Computed values

| Crystal | Space group | Functional | Result |
|---|---|---|---|
| SrSi<sub>2</sub> | Pnma | PET-OMAD-S (machine-learned potential) | G<sub>H</sub> 22.20 GPa; Hill-averaged Young's modulus 55.57 GPa; maximum zone-centre phonon frequency ω<sub>max</sub> of the modelled cell 485.7 cm⁻¹; isotropic Poisson ratio (VRH) 0.252; longitudinal wave speed c<sub>L</sub> in a polycrystal 4.534 km s⁻¹; polycrystalline transverse sound velocity 2.612 km s⁻¹ |
| LiTlC | F-43m | PET-OMat-S (machine-learned potential) | G<sub>H</sub> 53.12 GPa; Hill-averaged Young's modulus 127.5 GPa; C<sub>11</sub> 173.9 GPa; C<sub>12</sub> 19.56 GPa; C<sub>44</sub> 41.20 GPa; isotropic Poisson ratio (VRH) 0.201 |